Computed values

Q: What does PBEsol on HSE06 geometries give for B on Si's site next to interstitial Mn in diamond cubic Si [Fd-3m] (charge +1, spin 5/2, about C3v symmetry, nucleus: Si with 4 Si at 2.35 to 2.36 Å, 4.84 Å from the atom with the most spin, mean of 3 alike)?
A: The Voronoi spin population of the atom is 0.033 electrons.